DFT results

Co substituting for Si at the coincidence interface of B20 CoSi(001) with bcc Ta(110), one antisite atom per 1.15 nm², matched at 6:15 surface cells, rotated by 1°, Ta strained by 2.7% and -3.2%; PBEsol (remark: not checked against measurements; an idealized interface, with no sites tried inside the Ta; a lower structure may exist; the interface was relaxed in a higher electronic state); segregation energy at the most stable site, relative to a substitutional site in bulk CoSi (negative = favorable segregation): -1.18 eV
Co substituting for Si at the coincidence interface of B20 CoSi(001) with O-terminated α-quartz SiO2(0001), substituting on the most compressed Si site, one antisite atom per 1.54 nm², matched at 8:7 surface cells, rotated by 0°, SiO2 strained by 2.9% and 1.8%; r2SCAN (remark: not checked against measurements; an idealized interface, with no sites tried inside the SiO2; the partner has distorted; the host has moments that may be an artifact; the interface was relaxed in a higher electronic state); energy of the segregated solute minus that of the solute on a substitutional site in bulk CoSi: 0.04 eV